First-principles data

We ran r²SCAN on a nearest-neighbor Mo_W–Hᵢ pair in 2H-tungsten disulphide (space group P6₃/mmc) (2H structure, lattice parameters fixed at measured values, net charge +1) (remark: such values missed their lab check, which had only other elements) and found that its W 4f binding energy shift relative to defect-free bulk in the initial-state approximation (single atom 4.0 Å from the defect centre) is 0.78 eV, its average initial-state S 2p core-level shift (CLS, binding-energy scale) from pristine bulk for 2 atoms in the shell 4.5 Å from the defect center, lower in value of the shell's 2 environments is 0.34 eV and its initial-state chemical shift of the sulfur 2p binding energy, referenced to the perfect lattice, for the atom with the higher value of 2 distinct kinds lying 4.5 Å from the centre of the defect is 0.55 eV.